First-principles data

r2SCAN+rVV10 run on amorphous B2O3–CaO (50.4 mol% B2O3, 49.6 mol% CaO) (remark: a learned potential made the glass) finished: κ_min (Cahill-Pohl, 300 K) = 1.1 W m⁻¹ K⁻¹, high-temperature minimum thermal conductivity (Cahill model) = 1.4 W m⁻¹ K⁻¹, P-wave velocity VP = 6.06 km/s, transverse sound velocity vt = 3.17 km/s
r2SCAN+rVV10 run on amorphous Y2O3–SiO2–B2O3–Al2O3 (26.9 mol% Y2O3, 46.2 mol% SiO2, 20.8 mol% B2O3, 6.2 mol% Al2O3) (remark: a learned potential made the glass) finished: κ_min (Cahill-Pohl, 300 K) = 1.1 W m⁻¹ K⁻¹, high-temperature minimum thermal conductivity (Cahill model) = 1.3 W m⁻¹ K⁻¹, P-wave velocity VP = 6.06 km/s, transverse sound velocity vt = 3.24 km/s
r2SCAN+rVV10 run on amorphous C81Si19 (density 2.140 g/cm³) (remark: a learned potential made the glass) finished: κ_min (Cahill-Pohl, 300 K) = 1.6 W m⁻¹ K⁻¹, high-temperature minimum thermal conductivity (Cahill model) = 2.4 W m⁻¹ K⁻¹, P-wave velocity VP = 10.2 km/s, transverse sound velocity vt = 6.03 km/s
r2SCAN+rVV10 run on amorphous Al0.4Si0.4Ca0.2O1.01N0.39 (remark: a learned potential made the glass) finished: κ_min (Cahill-Pohl, 300 K) = 1.3 W m⁻¹ K⁻¹, high-temperature minimum thermal conductivity (Cahill model) = 1.6 W m⁻¹ K⁻¹, P-wave velocity VP = 7.23 km/s, transverse sound velocity vt = 4.02 km/s
r2SCAN+rVV10 run on amorphous SiO2–MgO (57 mol% SiO2, 43 mol% MgO) (remark: a learned potential made the glass) finished: κ_min (Cahill-Pohl, 300 K) = 1.2 W m⁻¹ K⁻¹, high-temperature minimum thermal conductivity (Cahill model) = 1.4 W m⁻¹ K⁻¹, P-wave velocity VP = 6.49 km/s, transverse sound velocity vt = 3.64 km/s
r2SCAN+rVV10 run on amorphous ZrO2–MgO–La2O3 (61.3 mol% ZrO2, 31.2 mol% MgO, 7.5 mol% La2O3) (remark: a learned potential made the glass) finished: κ_min (Cahill-Pohl, 300 K) = 1.1 W m⁻¹ K⁻¹, high-temperature minimum thermal conductivity (Cahill model) = 1.2 W m⁻¹ K⁻¹, P-wave velocity VP = 5.94 km/s, transverse sound velocity vt = 3.14 km/s
r2SCAN+rVV10 run on amorphous Ta2O5-Al2O3 (molar ratio 94:6) (remark: a learned potential made the glass) finished: κ_min (Cahill-Pohl, 300 K) = 0.76 W m⁻¹ K⁻¹, high-temperature minimum thermal conductivity (Cahill model) = 0.82 W m⁻¹ K⁻¹, P-wave velocity VP = 4.05 km/s, transverse sound velocity vt = 2.23 km/s
r2SCAN+rVV10 run on amorphous HfO2-Ta2O5-La2O3 (molar ratio 88.9:8.3:2.8) (remark: a learned potential made the glass) finished: κ_min (Cahill-Pohl, 300 K) = 0.85 W m⁻¹ K⁻¹, high-temperature minimum thermal conductivity (Cahill model) = 0.93 W m⁻¹ K⁻¹, P-wave velocity VP = 4.49 km/s, transverse sound velocity vt = 2.29 km/s
r2SCAN+rVV10 run on amorphous TiO2–Al2O3–ZrO2–SiO2 (64.8 mol% TiO2, 9.9 mol% Al2O3, 19.8 mol% ZrO2, 5.5 mol% SiO2) (remark: a learned potential made the glass) finished: κ_min (Cahill-Pohl, 300 K) = 1.2 W m⁻¹ K⁻¹, high-temperature minimum thermal conductivity (Cahill model) = 1.4 W m⁻¹ K⁻¹, P-wave velocity VP = 6.43 km/s, transverse sound velocity vt = 3.37 km/s
r2SCAN+rVV10 run on amorphous SiO2-Al2O3 (molar ratio 89.5:10.5) (remark: a learned potential made the glass) finished: κ_min (Cahill-Pohl, 300 K) = 1.1 W m⁻¹ K⁻¹, high-temperature minimum thermal conductivity (Cahill model) = 1.2 W m⁻¹ K⁻¹, P-wave velocity VP = 6.10 km/s, transverse sound velocity vt = 3.62 km/s
r2SCAN+rVV10 run on amorphous Si57N43 at 2.510 g/cm³ (remark: a learned potential made the glass) finished: κ_min (Cahill-Pohl, 300 K) = 1.3 W m⁻¹ K⁻¹, high-temperature minimum thermal conductivity (Cahill model) = 1.8 W m⁻¹ K⁻¹, P-wave velocity VP = 8.67 km/s, transverse sound velocity vt = 5.22 km/s
r2SCAN+rVV10 run on amorphous Sn51Al30Ga19 oxide (remark: a learned potential made the glass) finished: κ_min (Cahill-Pohl, 300 K) = 1.1 W m⁻¹ K⁻¹, high-temperature minimum thermal conductivity (Cahill model) = 1.3 W m⁻¹ K⁻¹, P-wave velocity VP = 5.93 km/s, transverse sound velocity vt = 3.13 km/s